DFT results

DD-r2SCAN gives the Mg_Si-Mg_Si complex in 4H-carborundum (hexagonal and quasi-cubic Si sites, net spin 3 μB at charge -1 and 2 μB at charge -2, metastable configuration at charge -2) (remark: the spin is unsure; the pair isn't bound at some charges) a generalized coordinate change ΔQ, charge states -1/-2 of 0.81 amu^½ Å and a largest atom displacement on changing charge state, -1/-2 of 0.09 Å.

rev-vdW-DF2 gives the reaction ZrCpCl3* + H* → ZrCl3* + CpH* on Si-terminated ZrSi2(021) (axes c < a < b) (remark: this method missed its lab check; the saddle is only one stage's, and another may be higher; DFT didn't follow the whole path) an ETS − EIS, with the reactants adsorbed separately as the initial state of 2.22 eV.

r2SCAN ΔSCF on r2SCAN+rVV10 geometries predicts that a C atom (in C8H21HfO4; bonded to 2 H, O and C; C-O 1.45 Å, C-C 1.51 Å) of reacted Hf(OEt)4 (turned into C8H21HfO4 (with H from the slab, on Ru)) on Ru(0001), with a full layer of H in fcc hollows (coverage 0.63 per nm²) (remark: not checked against measurements; other products may be lower) has a core-level C 1s binding-energy shift (relative to C bonded to 2 H, O and C in gaseous Hf(OEt)4, after adding the adsorbate-free surface's work function) of -0.35 eV, an initial-state part of the C 1s shift (relative to C bonded to 2 H, O and C in gaseous Hf(OEt)4, after adding the adsorbate-free surface's work function) of 1.20 eV and a final-state (screening) part of the C 1s shift (relative to C bonded to 2 H, O and C in gaseous Hf(OEt)4, after adding the adsorbate-free surface's work function) of -1.55 eV.

LAK on r2SCAN geometries predicts that an O atom (bonded to 2 In and 1 Ga at 1.81 to 2.18 Å) in amorphous In-Ga oxide (In:Ga = 2:1) (defect-free, quenched sample 3) (remark: such values missed their lab check; a learned potential made the glass) has a ¹⁷O NMR quadrupolar coupling parameter C_Q of 4.95 MHz.

r2SCAN+rVV10 predicts that the band of the rock of CH3 bonded to C (mixed with the rock of CH2 bonded to C and N; the lower in wavenumber of 2 such; 2 modes per cell) at the reacting site after the step N-H* + Hf(NEtMe)4 → N-Hf(NEtMe)3* + HNEtMe on Si(100)-(2×1), with one NH2 and one H on each dimer, and every NH2 on the same side of the row (1.2 nm² cell) (remark: the product may have lower forms) has a mean harmonic wavenumber weighted by IR intensity of 789 cm⁻¹ and a harmonic wavenumber after deuteration (H → D) of 583 cm⁻¹.

DD-PBE0 + transition-state theory with r2SCAN prefactors predicts that the Cl_O defect in a-In-Ga-Zn-O with a cation ratio of In:Ga:Zn = 3:2:1 (averaged over sites) (remark: a learned potential made the glass; not checked against measurements; a lower hop is often missed; one hop doesn't show how mobile it is) has a lg of the lowest-barrier Cl migration-hop rate in s⁻¹, charge +1, at 100 °C of -11.0, a lg of the lowest-barrier Cl migration-hop rate in s⁻¹, charge +1, at 250 °C of -4.0 and a lg of the lowest-barrier Cl migration-hop rate in s⁻¹, charge +1, at 400 °C of -0.2.

non-spin-polarized r2SCAN+rVV10//rev-vdW-DF2 in VASP predicts that the step in which adsorbed OC(O)CHC(O)O and adsorbed O react to give adsorbed OC(O)CC(O)O and adsorbed OH on Pt(111) (remark: the same calculation in rev-vdW-DF2 missed its lab check; these minima needn't be the lowest) has an activation barrier of the forward step, referenced to the local minimum just before the saddle point of 1.077 eV and a reverse barrier from the local minimum just after the transition state of 1.406 eV.

PBEsol ΔSCF on r2SCAN+rVV10 geometries gives a Ge atom (in GeH2; bonded to 2 H, and to 2 O of the surface) of the adsorbed product of the step O-H* + O-GeH3* → (O)2GeH2* + H2 (earlier: Ge2H6 binds at O-H and loses GeH3 as GeH4; GeH3 = germyl) on amorphous SiO2 with 4.1 OH per nm² (coverage 0.69 per nm²) (remark: not checked against measurements; one small patch, and a learned potential made the glass; the surface is metastable, as it has a lower form; a 3p hole stands in for the 3d one; the product may have lower forms) a Ge 3d5/2 core-level shift (CLS) from the line of Ge with bonds to 3 H and to Ge in gas-phase Ge₂H₆ of 1.33 eV.

PBEsol on rescaled r2SCAN geometries predicts that the W_Mo + O_i defect complex in cubic molybdenum (Im3̄m) (supercell of 108 sites, d_pair = 1.94 Å, no host neighbors in common, CN(O–Mo) = 4) (remark: not checked against measurements) has a binding energy (positive for attraction) of -0.187 eV.

r2SCAN-D4/SMD//B3LYP-D4 with 12 explicit outer waters gives H⁺ release from [Ru(C₂H₈N₂)₂(H₂O)₂]³⁺ to form [Ru(C₂H₈N₂)₂(OH)(H₂O)]²⁺ in aqueous solution (ligand, in any protonation state: ethylenediamine) (remark: the same calculation in ωB97M-V/SMD missed its lab check; the method's mean absolute error on like measurements is 2.6 log units) a pK_a at 25 °C of -0.6.

LAK on r2SCAN geometries gives a Zn atom (bonded to 4 O; 3.74 Å from the defect) at an O vacancy (charge 0; the missing O was bonded to 4 Zn; nearest metals Zn at 1.6 Å, Zn at 1.7 Å, Zn at 1.8 Å, Zn at 1.8 Å and Ga at 3.5 Å) in non-crystalline In–Ga–Zn oxide with [In]:[Ga]:[Zn] = 1:1:4 (remark: such values missed their lab check; a learned potential made the glass) a zinc-67 quadrupolar coupling C_Q of -16.5 MHz.

RPBE//rev-vdW-DF2 predicts that CH₃ on Si-terminated CoSi₂(111) with 6.3 preadsorbed CH₂CHCH₂ per nm² (surface cell area 1.12 nm²) (remark: the same calculation in rev-vdW-DF2 missed its lab check on clean surfaces; the surface itself rearranges; the search may have missed a lower arrangement of the layer) has a chemisorption or physisorption energy (negative if bound) of -1.53 eV and a weakening of adsorption relative to the clean surface (positive if weaker) of 0.37 eV.